{"formula": "scandium oxysulphide", "sg": "P-3m1", "xc": "QSGW", "calculated smallest direct gap [eV]": 4.773}
{"formula": "S2 Sc1 Tl1", "sg": "P6_3/mmc", "xc": "DFT-r2SCAN", "volume [Å³ per atom]": 23}
{"formula": "palladium diantimonide", "sg": "Fm-3m", "xc": "DFT-PBEsol", "density of states within about 0.2 eV of the Fermi level [states/eV per atom]": 0.310, "mean Fermi velocity [10⁵ m/s]": 6.970}
{"formula": "InAl3N3Sb", "sg": "Pm", "xc": "DFT-r2SCAN", "energy of formation [eV per atom]": -0.6}
{"formula": "In2GaP2Sb", "sg": "I-4m2", "xc": "DFT-PBEsol", "lowest optical phonon at the zone centre (negative if imaginary) [cm⁻¹]": 39.87, "mean lattice thermal conductivity at 300 K [W/(m K)]": 9.846, "lattice thermal conductivity across the c axis at 300 K [W/(m K)]": 11.66, "mean lattice thermal conductivity at 300 K with a single isotope of each element [W/(m K)]": 9.934}
{"formula": "zirconium monogermanide", "sg": "P6_3/mmc", "xc": "DFT-r2SCAN", "resistivity from phonons at 300 K (in the basal plane) [μΩ cm]": 19.26, "resistivity from phonons at 300 K (along c) [μΩ cm]": 14.04, "electron-phonon coupling constant λ": 0.111, "electrons' mean free path at 300 K [nm]": 25.68, "measured": "ZrGe (Pnma): resistivity = 61.8 μΩ cm (298 K)"}
{"formula": "Zr3S5Se", "sg": "Cm", "xc": "HSE06+D3(BJ)", "calculated smallest direct gap [eV]": 1.428}
{"formula": "Cu1 Ga1 S1 Te1", "sg": "I2_12_12_1", "xc": "DFT-r2SCAN", "energy of formation [eV per atom]": -0.5}
{"formula": "ordered MgS0.2Se0.8", "sg": "Immm", "case": "+1.2% [010] uniaxial strain", "xc": "DFT-PBEsol", "volume [Å³ per atom]": 20}
{"formula": "Al2 Cd2 Ga1", "sg": "P2/m", "xc": "vdW-DF-cx", "calculated band gap [eV]": 0.0}
{"formula": "ordered AlP0.25As0.75", "sg": "P-4m2", "case": "+1% (001) biaxial strain", "xc": "GFN1-xTB (tight binding)", "energy relative to the unstrained cell [meV/atom]": 1.091, "mean in-plane stress, positive in tension [GPa]": 0.800}
{"formula": "Hf1 N4 Nb1 Zr2", "sg": "Pmm2", "xc": "DFT-PBEsol", "volume [Å³ per atom]": 11}
{"formula": "Pb3Sn2S2Se3", "sg": "R3m", "case": "-0.5% biaxial strain in the (11-20) plane", "xc": "DFT-PBEsol", "volume [Å³ per atom]": 26}
{"formula": "GaAl2N3", "sg": "Imm2", "case": "at 20 GPa", "xc": "DFT-r2SCAN", "lattice constant a [Å]": 3.037, "lattice constant b [Å]": 9.108, "lattice constant c [Å]": 4.287, "density [g/cm³]": 4.640, "mean distance to the nearest neighbour [Å]": 1.846, "shortest distance from N to its first shell of neighbours [Å]": 1.835}
{"formula": "BaSr3SbBr5", "sg": "Imm2", "case": "-1.6% biaxial strain in the (010) plane", "xc": "DFT-PBEsol", "volume [Å³ per atom]": 35}
{"formula": "cubic antiperovskite Sr3PbO", "case": "-2% (110) biaxial strain", "xc": "PET-OMAD-S (machine-learned potential)", "remark": "without LO-TO splitting", "top optical phonon [cm⁻¹]": 276}